DFT results

low-density a-InGaZnO₄ (ρ = 5.53 g/cm³), Ga atom (bonded to 4 O at 1.81 to 1.89 Å), defect-free, melt-quenched sample 8 | LAK on r2SCAN geometries (remark: such values missed their lab check; a learned potential made the glass) | quadrupole coupling C_Q of ⁷¹Ga -16.5 MHz